Simulation summary

vdW-DF-cx predicts that a 2D form of SnI2 has a heat of formation of -0.9 eV atom⁻¹.

PBE+D3(BJ) gives ZrReS4 (space group P-6m2, no. 187) (+0.5% biaxial strain in the (0001) plane) an atomic volume of 20 Å³ per atom.